Computed values

1. C8H7PO2 (P21): r²SCAN+D3(BJ) density 1.437 g/cm³, mean distance to the nearest neighbour 1.175 Å, lattice constant a 4.098 Å, lattice constant b 7.535 Å, lattice constant c 12.58 Å, β of the conventional cell 98.61 °